Calculated properties

amorphous InGaO_x (In/Ga = 2/1), In atom (bonded to 6 O; 3.18 Å from the defect) at interstitial H (charge +1; as a hydroxyl; nearest metals In at 2.3 Å, Ga at 2.4 Å, Ga at 2.7 Å, In at 3.0 Å and In at 3.2 Å) by HSE06 on r2SCAN geometries (remark: such values missed their lab check, which had only other elements; a learned potential made the glass) → quadrupole coupling C_Q of ¹¹⁵In 224 MHz